First-principles data

We ran DFT (r2SCAN) on Ca3Zn8Sn3 (Immm, No. 71) and found that its states at the Fermi level per eV per atom of its element (Ca 3d) is 0.49, its states at the Fermi level per eV per atom of its element (Zn 3d) is 0.007, its states at the Fermi level per eV per atom of its element (Sn 5s) is 0.047 and its states at the Fermi level per eV per atom of its element (Sn 5p) is 0.34.
When Ca4PtCu (C2/c) is calculated with DFT (r2SCAN), the states at the Fermi level per eV per atom of its element (Ca 3d) is 0.42, the states at the Fermi level per eV per atom of its element (Pt 5d) is 0.10 and the states at the Fermi level per eV per atom of its element (Cu 3d) is 0.037.